Calculated properties

formula	symmetry	system	theory	remark	result	experiment
WMoTeSe3	P1	As substituting for Se (site 3 of 6), 1 in 12	MACE-MPA-0 (machine-learned potential)	doubtful: it includes the strain energy of another functional's geometry	energy of substitution 1.4 eV	-
pyrite-type palladium diselenide	-	Ag_{Pd} defect, 1 in every 8 substituted	PW91	-	mean density of states in a window of roughly ±0.4 eV centred on EF 0.539 states/eV per atom	-
HfO2	Pca21	(100) surface, 10.4 Å film	DFT (LDA)	-	electron affinity χ 3.4 eV	HfO2 (phase not stated): electron affinity 2.7 eV
InGaS₂ (indium gallium sulfide)	P3̄m1	-	PBE+D3(BJ)	-	atomic volume 24 A^3/atom	-